Calculated properties

SiGeC2 (P-4m2), B substituting for C (next to 4 Si), 1 in 16 | r²SCAN (remark: doubtful) | net magnetic moment of the simulation cell (spin only) 0.258 Bohr magnetons | max. atomic spin moment m<sub>s</sub> 0.065 Bohr magnetons
hexagonal Na3Sb (P63/mmc), Mg substituting for Na (11-fold site), 1 in 18 | GGA-PBEsol (remark: doubtful) | net magnetic moment of the simulation cell (spin only) 0.297 Bohr magnetons | max. atomic spin moment m<sub>s</sub> 0.012 Bohr magnetons
W3MoS7Se (P3m1), neutral Mo vacancy, 48-atom cell | r2SCAN+D3(BJ)-ATM (remark: doubtful: the moment doesn't fit the electron count, so bands are partly filled on this k-mesh) | net magnetic moment of the simulation cell (spin only) 2.861 Bohr magnetons | max. atomic spin moment m<sub>s</sub> 0.233 Bohr magnetons
Ge3Si3N8 (R3), neutral Ge vacancy, 28-atom cell | r²SCAN | net magnetic moment of the simulation cell (spin only) 4 Bohr magnetons | max. atomic spin moment m<sub>s</sub> 0.568 Bohr magnetons
Hf<sub>2</sub>TiVO<sub>8</sub> (Pm), point defect P<sub>O</sub> (site 3 of 8), 1 out of 16 | r²SCAN | net magnetic moment of the simulation cell (spin only) 1 Bohr magnetons | max. atomic spin moment m<sub>s</sub> 0.697 Bohr magnetons
BiSb<sub>3</sub>Te<sub>6</sub> (Cm), neutral point defect Va<sub>Sb</sub> (site 1 of 3), supercell size: 30 atoms | LDA (remark: doubtful) | net magnetic moment of the simulation cell (spin only) 0.001 Bohr magnetons | max. atomic spin moment m<sub>s</sub> 0.000 Bohr magnetons
In2GaAl3N6 (Cm), neutral N vacancy (next to 2 Al, 1 Ga and 1 In), 36-atom cell | revPBE+D3 (remark: doubtful) | net magnetic moment of the simulation cell (spin only) 0.000 Bohr magnetons | max. atomic spin moment m<sub>s</sub> 0.000 Bohr magnetons
In2SeS (P-6m2), As substituting for S, 1 in 8 | PBE+D3 (remark: doubtful: the moment doesn't fit the electron count, so bands are partly filled on this k-mesh) | net magnetic moment of the simulation cell (spin only) 0.554 Bohr magnetons | max. atomic spin moment m<sub>s</sub> 0.144 Bohr magnetons